With DFT (r2SCAN), we obtain for Co₂Sc₂Zn (C2/c, No. 15) a mean Bader basin volume (Sc) of 11.5 Å³, a mean Bader basin volume (Co) of 18.9 Å³ and a mean Bader basin volume (Zn) of 17.8 Å³.

Calculations on MgAg2In2 (Pmmn) with DFT (r2SCAN) yield a mean Bader basin volume (Mg) of 7.0 Å³, a mean Bader basin volume (Ag) of 25.1 Å³ and a mean Bader basin volume (In) of 25.0 Å³.

With DFT (r2SCAN), we obtain for YScMn2Si2C (Cm) a mean Bader basin volume (Y) of 14.4 Å³, a mean Bader basin volume (Sc) of 11.2 Å³, a mean Bader basin volume (Mn) of 12.9 Å³, a mean Bader basin volume (Si) of 21.3 Å³ and a mean Bader basin volume (C) of 14.4 Å³.

Calculations on HfGa (Pbcm) with DFT (r2SCAN) yield a mean Bader basin volume (Hf) of 16.0 Å³ and a mean Bader basin volume (Ga) of 20.6 Å³.

Calculations on GeLa₂S (R3̄m, No. 166) with r²SCAN+rVV10 yield a mean Bader basin volume (La) of 23.4 Å³, a mean Bader basin volume (Ge) of 35.5 Å³ and a mean Bader basin volume (S) of 30.5 Å³.

With DFT (r2SCAN), we obtain for Pt₄Rh₃Ru (C2/m, No. 12) a mean Bader basin volume (Ru) of 13.4 Å³, a mean Bader basin volume (Rh) of 13.8 Å³ and a mean Bader basin volume (Pt) of 15.3 Å³.

With r²SCAN+rVV10, we obtain for C₁₄H₉BrOS (P2₁, No. 4) a mean Bader basin volume (C) of 10.1 Å³, a mean Bader basin volume (H) of 6.1 Å³, a mean Bader basin volume (O) of 14.6 Å³, a mean Bader basin volume (S) of 25.9 Å³ and a mean Bader basin volume (Br) of 34.1 Å³.

Calculations on Al₁₂CuSc₄ (Im3̄m, No. 229) with DFT (r2SCAN) yield a mean Bader basin volume (Sc) of 12.0 Å³, a mean Bader basin volume (Cu) of 26.3 Å³ and a mean Bader basin volume (Al) of 17.9 Å³.

With r²SCAN+rVV10, we obtain for Ba₈IrPt₃ (R3̄m, No. 166) a mean Bader basin volume (Ba) of 43.9 Å³, a mean Bader basin volume (Ir) of 42.9 Å³ and a mean Bader basin volume (Pt) of 43.5 Å³.

Calculations on Cu₃Rh (C2/m, No. 12) with DFT (r2SCAN) yield a mean Bader basin volume (Rh) of 15.2 Å³ and a mean Bader basin volume (Cu) of 11.2 Å³.

With DFT (r2SCAN), we obtain for CuMn₂Se₄Sr (Cmcm, No. 63) a mean Bader basin volume (Sr) of 18.8 Å³, a mean Bader basin volume (Cu) of 13.1 Å³, a mean Bader basin volume (Mn) of 12.5 Å³ and a mean Bader basin volume (Se) of 29.4 Å³.

Calculations on HfMnV (Amm2, No. 38) with DFT (r2SCAN) yield a mean Bader basin volume (Hf) of 15.8 Å³, a mean Bader basin volume (V) of 14.9 Å³ and a mean Bader basin volume (Mn) of 16.8 Å³.